Simulation summary

Crystal; Space group; System; Method; Result
In4HgTe3; P2/c; -; Boltzmann equation in r2SCAN+rVV10; r2SCAN+vdW average phonon linewidth-to-frequency ratio at 300 K 7.5 %
SnHgCu2Se3S; Cm; -; Boltzmann equation in r2SCAN+rVV10; r2SCAN+vdW average phonon linewidth-to-frequency ratio at 300 K 5.1 %
Cd2SnGeAs4; I-4; -; Boltzmann equation in r2SCAN+rVV10; r2SCAN+vdW average phonon linewidth-to-frequency ratio at 300 K 1.4 %
SnAg3Te3; R-3; -; Boltzmann equation in r2SCAN+rVV10; r2SCAN+vdW average phonon linewidth-to-frequency ratio at 300 K 11.5 %
InHg2AgSe4; I-42m; temperature: 300; Boltzmann equation in r2SCAN+rVV10; r2SCAN+vdW average phonon linewidth-to-frequency ratio at 300 K 10.1 %
Tl2ZrB2O6; R-3m; -; Boltzmann equation in r2SCAN; r2SCAN+vdW average phonon linewidth-to-frequency ratio at 300 K 14.1 %
Zr3Te4S2; C2/m; temperature: 300; Boltzmann equation in r2SCAN+rVV10; "r2SCAN+vdW average phonon linewidth-to-frequency ratio at 300 K 1.6 %; wave-like tunneling fraction of the lattice thermal conductivity at 300 K from the Boltzmann transport equation with r2SCAN 2.00 %"
Ta2AgTe4; Pm; -; Boltzmann equation in r2SCAN+rVV10; r2SCAN+vdW average phonon linewidth-to-frequency ratio at 300 K 11.6 %
TlKCl4; I41/a; -; Boltzmann equation in r2SCAN+rVV10; r2SCAN+vdW average phonon linewidth-to-frequency ratio at 300 K 9.9 %
Sn5AuSe4; I4/mmm; -; Boltzmann equation in r2SCAN+rVV10; r2SCAN+vdW average phonon linewidth-to-frequency ratio at 300 K 10.3 %
trigonal GeSb4Te7; -; -; Boltzmann equation in r2SCAN+D4; r2SCAN+vdW average phonon linewidth-to-frequency ratio at 300 K 8.0 %
Hg2CdSe3; Cc; -; Boltzmann equation in r2SCAN+rVV10; r2SCAN+vdW average phonon linewidth-to-frequency ratio at 300 K 10.0 %
Cu2AgAsTe4; I-4; temperature: 300; Boltzmann equation in r2SCAN+rVV10; "r2SCAN+vdW average phonon linewidth-to-frequency ratio at 300 K 2.5 %; wave-like tunneling fraction of the lattice thermal conductivity at 300 K from the Boltzmann transport equation with r2SCAN 4.15 %"
SnAg2Te2Se; Cmc21; -; Boltzmann equation in r2SCAN+rVV10; r2SCAN+vdW average phonon linewidth-to-frequency ratio at 300 K 8.0 %
Sb2OSeS; C2/m; -; Boltzmann equation in r2SCAN+rVV10; r2SCAN+vdW average phonon linewidth-to-frequency ratio at 300 K 9.6 %
Bi2Ca3Te6; R-3m; -; Boltzmann equation in r2SCAN+rVV10; "r2SCAN+vdW average phonon linewidth-to-frequency ratio at 300 K 1.5 %; isotropic average of the lattice thermal conductivity tensor at 300 K (Boltzmann transport, r2SCAN meta-GGA) 1.95 W/m-K"